SCAN run on BSb, freestanding sheet, parallel-stacked bilayer, Sb on top of B finished: computed minimum direct band gap = 0.481 eV